hexagonal YGa2 [P6/mmm], same cell size and shape as YSi2 by PBEsol -> DOS near EF (about ±0.2 eV) 0.418 states/eV per atom, mean Fermi velocity ⟨vF⟩ 6.192 10⁵ m/s
perovskite Ti3AlC, -2.25% equibiaxial strain in (001), other strain components zero by r2SCAN -> DOS near EF (about ±0.2 eV) 0.544 states/eV per atom, direction-averaged Drude plasma frequency 3.280 eV, ωp (basal plane) 3.164 eV, intraband plasma energy for polarisation parallel to the c axis 3.501 eV, ⟨ρλ⟩ (orientational average) 15.61 10⁻¹⁶ Ω m², in-plane ρλ product 16.66 10⁻¹⁶ Ω m²
alpha-MoB2 [P6/mmm] by rev-vdW-DF2 -> DOS near EF (about ±0.2 eV) 0.502 states/eV per atom, mean Fermi velocity ⟨vF⟩ 6.435 10⁵ m/s
LuIn3 [Pm-3m] by PBEsol -> DOS near EF (about ±0.2 eV) 0.421 states/eV per atom, Voigt–Reuss–Hill shear modulus 28.71 GPa, polycrystalline Young's modulus (Hill) 74.86 GPa, single-crystal elastic constant C11 98.86 GPa, single-crystal elastic constant C12 45.78 GPa, single-crystal elastic constant C44 30.27 GPa
tetragonal TiNbC2 [P4/mmm] by r2SCAN -> DOS near EF (about ±0.2 eV) 0.303 states/eV per atom, mean Fermi velocity ⟨vF⟩ 6.675 10⁵ m/s
cubic AuIn2 [Fm-3m], under uniaxial strain of +2% in the [110] direction by PBEsol -> DOS near EF (about ±0.2 eV) 0.349 states/eV per atom, mean Fermi velocity ⟨vF⟩ 11.33 10⁵ m/s, direction-averaged Drude plasma frequency 7.337 eV, ⟨ρλ⟩ (orientational average) 11.27 10⁻¹⁶ Ω m², E(ε) − E(0) 1.912 meV atom⁻¹, uniaxial tensile stress (negative in compression) 1.361 GPa
tetragonal TiAgIr2 [P4/mmm] by revPBE -> DOS near EF (about ±0.2 eV) 0.777 states/eV per atom, mean Fermi velocity ⟨vF⟩ 3.105 10⁵ m/s
tetragonal ScAg2 [I4/mmm], same cell size and shape as ScCu2 by LDA -> DOS near EF (about ±0.2 eV) 0.313 states/eV per atom, mean Fermi velocity ⟨vF⟩ 5.725 10⁵ m/s
rocksalt TiN [Fm-3m] by PBEsol -> DOS near EF (about ±0.2 eV) 0.403 states/eV per atom, mean Fermi velocity ⟨vF⟩ 7.316 10⁵ m/s, Voigt–Reuss–Hill shear modulus 205.1 GPa, polycrystalline Young's modulus (Hill) 501.8 GPa, single-crystal elastic constant C11 651.3 GPa, single-crystal elastic constant C12 127.6 GPa; vs observed: shear modulus 173 GPa (Brillouin scattering), Young's modulus 343 GPa, C11 625 GPa (cubic), C12 165 GPa (cubic)
TaNbSi [P3m1] by PBE -> DOS near EF (about ±0.2 eV) 0.482 states/eV per atom, mean Fermi velocity ⟨vF⟩ 5.345 10⁵ m/s
InAuPdSn [P3m1] by r2SCAN -> DOS near EF (about ±0.2 eV) 0.483 states/eV per atom, mean Fermi velocity ⟨vF⟩ 8.356 10⁵ m/s, Voigt–Reuss–Hill shear modulus 21.12 GPa, polycrystalline Young's modulus (Hill) 59.24 GPa, single-crystal elastic constant C11 112.7 GPa, single-crystal elastic constant C12 96.29 GPa
cubic Li2AuSn [F-43m], 16 GPa by TPSS -> DOS near EF (about ±0.2 eV) 0.216 states/eV per atom, mean Fermi velocity ⟨vF⟩ 11.67 10⁵ m/s